Simulation summary

Calculations on orthorhombic Ba5SrZn6 in Cmmm with DFT-r2SCAN yield a mean atomic volume of 33.1 Å³ per atom.
Calculations on tetragonal V2Ru3In in P4/mmm with r2SCAN with spin–orbit coupling yield a magnetic anisotropy energy density of 0.085 MJ/m³, an E_MCA of 0.023 meV per magnetic atom and a spin contribution to the magnetization of 0.09 T.
Calculations on AgBiSn2S4 in P2/m with DFT-r2SCAN yield a density of states at the Fermi energy of 0.064 per eV per atom.
Calculations on triclinic Ag2AlSbS4 in P1 with DFT-r2SCAN yield a bulk modulus K of 44 GPa.